reaction Ru(CH2CHCH2)2(cod)* + O* → Ru(cyclo[CCH2CH2CHCHCH2CH2CH])(CH2CHCH2)2* + OH* on Ru(0001), cod: 1,5-cyclooctadiene / harmonic transition-state theory on rev-vdW-DF2 (remark: this method missed its lab check on barriers) / log10 of the forward reaction rate per site in s⁻¹ at unit coverages and 200 °C -0.5 / log10 of the forward reaction rate per site in s⁻¹ at unit coverages and 300 °C 1.9 / log10 of the forward reaction rate per site in s⁻¹ at unit coverages and 400 °C 3.5 / 300 °C reverse rate constant per site at unit coverages, log10(k/s⁻¹) -14.8
H loss from cyclo[C(CC)CHCHCHCHCH]* to the surface, giving cyclo[C(CC)CCHCHCHCH]* + H*, on Mo(111) / harmonic transition-state theory on rev-vdW-DF2 (remark: this method missed its lab check on barriers) / log10(kf/s⁻¹) at 200 °C 7.7 / log10(kf/s⁻¹) at 300 °C 8.7 / log10(kf/s⁻¹) at 400 °C 9.4